Computed values

Task: estimate the r²SCAN molecular dynamics result for the recoil ejection of Cl from the surface of hydroxylated monoclinic HfO2(-111), with 2.3 terminal OH and 2.3 bridging OH per nm², then modified (OH replaced by Cl: 3.1 per nm²) (outward normal impulse on the chlorine atom, bound to the surface via 2 hafnium neighbors and recessed 0.28 Å from the highest atom, recoil energy 6.889 eV, one trajectory in a 1.31 nm² cell at 0 K) (remark: the fragment may still share charge with the slab where its flight was stopped).
Answer: gain in potential energy (at 80.75 fs) 4.73 eV

Task: estimate the r²SCAN molecular dynamics result for one impact of a neutral 14.3 eV Xe atom on clean Pt(111) (45° off-normal incidence, aimed along a line 1.17 Å from one top-layer Pt atom and 1.94 Å from another, substrate temperature 0 K, depths relative to the highest substrate atom, negative above it) (remark: one trajectory, not a mean).
Answer: gain in potential energy (at 314 fs) 2.95 eV

Q: What does r²SCAN molecular dynamics give for the recoil ejection of Ge from the surface of clean (100) surface of Si₀.₅Ge₀.₅ with a p(2×2) arrangement of buckled dimers (kick 25° from the outward normal at a random open azimuth to the Ge atom, which has 2 Ge-Ge and 1 Ge-Si bonds to the surface and is outermost, 1.22 nm² cell at 0 K, one trajectory after a recoil of 6.7 eV)?
A: The gain in potential energy (at 13.9 fs) is 0.83 eV, the gain in potential energy (at 28.49 fs) is 2.31 eV, the gain in potential energy (at 49.69 fs) is 3.86 eV, the gain in potential energy (at 76.74 fs) is 4.83 eV, the gain in potential energy (at 108.53 fs) is 5.44 eV and the gain in potential energy (at 160.21 fs) is 5.85 eV.

Task: estimate the r²SCAN molecular dynamics result for the recoil ejection of Cl from the surface of Si(100)-2×1 passivated with one OH/H pair per dimer, OH aligned along one side of the row, after OH-to-Cl exchange at 0.8 nm⁻² (one trajectory with 4.953 eV imparted along the outward normal to Cl lying 0.14 Å below the uppermost atom and held to the surface by 1 Cl-Si bond, 1.18 nm² surface cell at 0 K).
Answer: gain in potential energy (at 10.3 fs) 0.84 eV, gain in potential energy (at 22.3 fs) 1.94 eV, gain in potential energy (at 35.8 fs) 2.82 eV, gain in potential energy (at 53.8 fs) 3.60 eV and gain in potential energy (at 74.8 fs) 3.88 eV

Q: What does r²SCAN molecular dynamics give for one impact of a neutral 25 eV Ar atom on clean Cu(111) (normally incident on a substrate at 0 K, aimed 0.1 Å off the center of the widest hollow among the outermost atoms, along a line 1.36 and 1.47 Å from two top-layer copper atoms, depths from the outermost substrate atom, negative on the vacuum side) (remark: one trajectory, not a mean)?
A: The gain in potential energy (at 1.2 fs) is -0.03 eV, the gain in potential energy (at 7.1 fs) is 0.01 eV, the gain in potential energy (at 13 fs) is 0.37 eV, the gain in potential energy (at 19.1 fs) is 1.92 eV, the gain in potential energy (at 25.5 fs) is 7.29 eV and the gain in potential energy (at 30.1 fs) is 13.15 eV.

Q: What does r²SCAN molecular dynamics give for the recoil ejection of N from the surface of uncovered TiN(100) substrate (outermost N atom with 5 N-Ti bonds to the surface, 9.635 eV recoil along the outward surface normal, 0.71 nm² cell, 0 K, single trajectory)?
A: The gain in potential energy (at 4.76 fs) is 0.97 eV, the gain in potential energy (at 9.96 fs) is 2.94 eV, the gain in potential energy (at 14.99 fs) is 4.79 eV, the gain in potential energy (at 22.7 fs) is 6.79 eV, the gain in potential energy (at 33.5 fs) is 8.10 eV and the gain in potential energy (at 45.77 fs) is 8.42 eV.

Task: estimate the r²SCAN molecular dynamics result for the recoil ejection of F from the surface of rearranged form of amorphous SiO2 with F (kick along the outward normal to the F atom, which has 1 F-Si bond to the surface and is outermost, 1.45 nm² cell at 0 K, one trajectory after a recoil of 8.741 eV) (remark: a learned potential made the glass).
Answer: gain in potential energy (at 5.93 fs) 1.75 eV, gain in potential energy (at 12.92 fs) 3.87 eV, gain in potential energy (at 21.68 fs) 5.56 eV, gain in potential energy (at 32.79 fs) 6.53 eV, gain in potential energy (at 46.16 fs) 6.90 eV and gain in potential energy (at 61.28 fs) 7.22 eV

Q: What does r²SCAN molecular dynamics give for one impact of a neutral 15 eV Ar atom on restructured a-Si₃N₄ with NH₂ and NH (0° off-normal, 0 K slab, initial line of flight 1.12 Å from N (z = 4.2 Å) and 0.41 Å from Si (z = 5.2 Å), depth z positive into the slab from the outermost host atom) (remark: the total energy wasn't well conserved; one trajectory, not a mean; a learned potential made the glass)?
A: The gain in potential energy (at 1.3 fs) is -0.01 eV, the gain in potential energy (at 8.8 fs) is 0.05 eV, the gain in potential energy (at 16.3 fs) is 0.24 eV, the gain in potential energy (at 23.8 fs) is 0.50 eV, the gain in potential energy (at 31.3 fs) is 0.77 eV and the gain in potential energy (at 38.8 fs) is 1.63 eV.

Q: What does r²SCAN molecular dynamics give for one impact of a neutral 14 eV Ar atom on graphite(0001) (incident at 60° from the normal, on a line that passes 1.79 Å from C at the top and 1.37 Å from C at the top, slab at 0 K, depths below the host's highest atom, negative above it) (remark: one trajectory, not a mean)?
A: The gain in potential energy (at 1.3 fs) is -0.03 eV, the gain in potential energy (at 9.2 fs) is 0.02 eV, the gain in potential energy (at 17.1 fs) is 0.20 eV, the gain in potential energy (at 25.1 fs) is 0.64 eV, the gain in potential energy (at 33.3 fs) is 1.61 eV and the gain in potential energy (at 42 fs) is 2.66 eV.

Q: What does r²SCAN molecular dynamics give for one impact of a neutral 25 eV He atom on single-layer MoS₂ (incident along the normal, aimed at a point 0.1 Å from the highest Mo atom, on a line that passes 1.77 Å from S at the top and 1.80 Å from S at the top, slab at 0 K, depths below the host's highest atom, negative above it) (remark: one trajectory, not a mean)?
A: The gain in potential energy (at 0.4 fs) is 0.05 eV, the gain in potential energy (at 2.3 fs) is 0.34 eV, the gain in potential energy (at 4.2 fs) is 1.55 eV, the gain in potential energy (at 6.1 fs) is 4.86 eV, the gain in potential energy (at 8.3 fs) is 9.52 eV and the gain in potential energy (at 10.2 fs) is 24.01 eV.

Task: estimate the r²SCAN molecular dynamics result for one impact of a neutral 15 eV Ar atom on clean Mo(110) (0° off-normal, 0 K slab, initial line of flight 0.87 Å from Mo in the top layer and 0.84 Å from Mo at z = 2.1 Å, depth z positive into the slab from the outermost host atom) (remark: one trajectory, not a mean).
Answer: gain in potential energy (at 49.4 fs) 4.84 eV, gain in potential energy (at 63.6 fs) 6.01 eV, gain in potential energy (at 76.3 fs) 5.06 eV, gain in potential energy (at 88.3 fs) 5.07 eV, gain in potential energy (at 111.8 fs) 6.02 eV and gain in potential energy (at 123.4 fs) 6.24 eV

Q: What does r²SCAN molecular dynamics give for one impact of a neutral 8 eV He atom on bare W(100) (incident along the normal, on a line that passes 1.86 Å from W at the top and 1.91 Å from W at the top, slab at 0 K, depths below the host's highest atom, negative above it) (remark: one trajectory, not a mean)?
A: The gain in potential energy (at 103.2 fs) is 0.81 eV.

Task: estimate the r²SCAN molecular dynamics result for the recoil ejection of Al from the surface of bare α-Al2O3(0001) (outermost Al atom with 3 Al-O bonds to the surface, 16.96 eV recoil along the outward surface normal, 1.37 nm² cell, 0 K, single trajectory).
Answer: gain in potential energy (at 4.94 fs) 1.18 eV, gain in potential energy (at 10.31 fs) 4.85 eV, gain in potential energy (at 15.52 fs) 7.59 eV, gain in potential energy (at 23.02 fs) 10.07 eV, gain in potential energy (at 31.72 fs) 11.93 eV and gain in potential energy (at 40.14 fs) 13.03 eV

Q: What does r²SCAN molecular dynamics give for the recoil ejection of O from the surface of rearranged form of bare β-Ga2O3(010) (outermost O atom with 2 O-Ga bonds to the surface, 8.276 eV recoil along the outward surface normal, 1.37 nm² cell, 0 K, single trajectory)?
A: The gain in potential energy (at 73.04 fs) is 6.57 eV.